Calculated properties

HSE06+D3 gives rhombohedral Bi$_4$Te$_3$S$_3$ (R3m) a net moment of 0.00 μB per atom.

r2SCAN meta-GGA gives the (01$\bar{1}$1) face of trigonal Ca$_2$TeF$_2$ (P$\bar{3}$m1) an ionization potential of 4.29 eV.

r2SCAN+rVV10 predicts that HgZn2Te2I2 (P-4m2) has a density of 5.95 g/cm³, an energy above competing phases of 25 meV/atom and a cohesive energy of 2.18 eV/atom.

r2SCAN meta-GGA predicts that PbV2O7 (Pa-3) has an energy of formation of -2.00 eV per atom.

derived from displacements and Berry phases for the dielectric response (r2SCAN) gives monoclinic Ca$_2$Ru$_2$O$_7$ (P2$_1$) a mean frequency of the polar vibrations of 186 cm⁻¹.

r2SCAN meta-GGA predicts that tetragonal Sr$_3$Ni$_2$(CN$_2$)N$_2$ (P$\bar{4}$m2) has a net moment of 0.00 μB per atom.

Boltzmann equation in r2SCAN+rVV10 predicts that rhombohedral ZnSnTe$_2$ (R3m) (temperature: 300) has a mean lattice thermal conductivity at 300 K by the Boltzmann equation in r2SCAN of 2.13 W/(m K), a lattice thermal conductivity in its worst direction at 300 K by the Boltzmann equation in r2SCAN of 1.46 W/(m K), a ratio of the best direction's lattice thermal conductivity to the worst's at 300 K by the Boltzmann equation in r2SCAN of 1.69, a mean width of the phonons, as a share of their frequency, at 300 K by the Boltzmann equation in r2SCAN of 1.89 % and a share of the lattice thermal conductivity that is tunnelling between modes at 300 K by the Boltzmann equation in r2SCAN of 2.05 %.

r2SCAN+U gives Fe2TiO5 (Cc) a lowest optical vibration at Γ of 154 cm⁻¹.

r2SCAN meta-GGA gives InGaAl₂Bi₃As (Cm, No. 8) a shear modulus of 25 GPa and a Young's modulus of 65 GPa.

r2SCAN meta-GGA gives trigonal CoAl$_5$(BO$_3$)$_6$ (P321) a theoretical band gap of 1.88 eV.

r2SCAN with the gap of HSE06, with independent particles gives zircon-type HfSiO$_4$ a highest principal long-wave refractive index of 1.90 and an energy of the single oscillator that stands for its dispersion of 12.2 eV.

r2SCAN meta-GGA predicts that HfBe2 (P6/mmm) has an energy of formation of -0.20 eV per atom.

r2SCAN+rVV10 predicts that CaSnN2 (I-42d) has an energy of formation of -0.62 eV per atom.

r2SCAN+rVV10 predicts that trigonal CaGe$_2$S$_2$ (P$\bar{3}$m1) has a volume of 24.0 Å³ per atom.

r2SCAN meta-GGA gives tetragonal LuIrSi$_3$ (I4mm) a bulk modulus of 143 GPa.

Boltzmann equation in the hybrid HSE06 gives orthorhombic ZrWRe$_2$N$_6$ (Amm2) (temperature: 300) a mean lattice thermal conductivity at 300 K by the Boltzmann equation in HSE06 of 62.37 W/(m K), a lattice thermal conductivity in its worst direction at 300 K by the Boltzmann equation in HSE06 of 25.14 W/(m K), a ratio of the best direction's lattice thermal conductivity to the worst's at 300 K by the Boltzmann equation in HSE06 of 3.25, a mean width of the phonons, as a share of their frequency, at 300 K by the Boltzmann equation in HSE06 of 0.24 % and a share of the lattice thermal conductivity that is tunnelling between modes at 300 K by the Boltzmann equation in HSE06 of 0.26 %.

r2SCAN meta-GGA predicts that triclinic Ga$_3$Si$_6$P$_3$N$_{16}$ (P1) has a density of 3.84 g/cm³, an energy above competing phases of 48 meV/atom and a cohesive energy of 5.32 eV/atom.

r2SCAN meta-GGA predicts that the (110) face of cubic LiAlSi (F$\bar{4}$3m) has a work function of 3.89 eV.

HSE06 hybrid DFT gives Mg2BeP2 (P3m1) an energy of formation of -0.58 eV per atom.

r2SCAN meta-GGA predicts that cubic U$_4$PdGa$_{12}$ (Im$\bar{3}$m) has a density of 9.84 g/cm³, an energy above competing phases of -48 meV/atom, a cohesive energy of 4.01 eV/atom and a states at Fermi level of 0.34 per eV per atom.

r2SCAN meta-GGA gives beta-NaN$_3$ a density of 1.88 g/cm³, an energy above competing phases of -18 meV/atom and a cohesive energy of 3.99 eV/atom. Measurements on it find a density of 1.846 g/cm³ (F5_1, trigonal).

r2SCAN meta-GGA gives the (311) surface of AlSn6O8 (F-43m) a surface energy of 0.45 J/m².

r2SCAN meta-GGA predicts that MgNb4N4 (R-3m) has a net moment of 0.00 μB per atom.

r2SCAN+U predicts that rhombohedral Na$_9$Li$_3$Fe$_6$(PO$_4$)$_8$ (R3) (remark: the magnetic order is undecided) has a largest atomic moment of 3.37 μB, a magnetisation of 0.00 T and a lead of parallel spins over the best other order of -1 meV per magnetic atom.

the Boltzmann equation for a metal (on r2SCAN's electron-phonon coupling, with PBEsol's spin-orbit correction) gives orthorhombic Ta$_3$W$_4$B$_2$ (Cmmm) (spin-orbit: if heavy) a phonon-limited resistivity at 300 K in r2SCAN, with any correction for spin-orbit coupling of 13.61 μΩ cm, a phonon-limited resistivity at 300 K along the best direction of 11.49 μΩ cm, a ratio of the highest to the lowest resistivity by direction of 1.63, a mean free path of electrons at 300 K in r2SCAN, with any correction for spin-orbit coupling of 20.4 nm, a Drude lifetime of the electrons at 300 K in r2SCAN, with any correction for spin-orbit coupling of 25.1 fs and a resistivity at 300 K of a square wire 8 nm wide in r2SCAN, with any correction for spin-orbit coupling of 37.9 μΩ cm.

r2SCANh gives B1 Mo1 O3 (R3̄c) a net moment of 0.00 μB per atom.

r2SCAN meta-GGA gives orthorhombic HfZrSi (Fmmm) a volume of 18.9 Å³ per atom.

r2SCAN meta-GGA gives hexagonal FeWN$_2$ (P6$_3$/mmc) an energy of formation of -0.40 eV per atom.

r2SCAN meta-GGA predicts that the (02$\bar{2}$1) face of trigonal InSb$_2$ (P$\bar{3}$m1) has a surface energy of 0.34 J/m².

r2SCAN+U gives Ba4SrFeRu2O12 (Fmm2) an energy of formation of -2.31 eV per atom.

r2SCAN meta-GGA gives orthorhombic Ra$_4$Ba$_2$Hf$_5$TiO$_{18}$ (Amm2) a theoretical band gap of 3.50 eV.

HSE06 hybrid DFT gives monoclinic La$_2$ScAlO$_6$ (P2$_1$/c) a theoretical least direct gap of 5.93 eV and a theoretical band gap with spin-orbit coupling of 5.91 eV.